Q: What does r2SCAN give for HfRuNiAl (F-43m)?
A: The density of states N(E) averaged over approximately E$_F$ ± 0.2 eV is 0.630 states/eV per atom and the average Fermi velocity is 4.113 10⁵ m/s.

Task: estimate the r2SCAN+SOC result for BaAu2Si2 (I4/mmm).
Answer: density of states N(E) averaged over approximately E$_F$ ± 0.2 eV 0.366 states/eV per atom

Q: What does MS0 give for Zn$_2$Sc$_6$O (Fm$\bar{3}$m)?
A: The density of states N(E) averaged over approximately E$_F$ ± 0.2 eV is 0.894 states/eV per atom.

Task: estimate the SCAN result for CsCl-type RhIn (Pm$\bar{3}$m).
Answer: density of states N(E) averaged over approximately E$_F$ ± 0.2 eV 0.586 states/eV per atom and average Fermi velocity 4.090 10⁵ m/s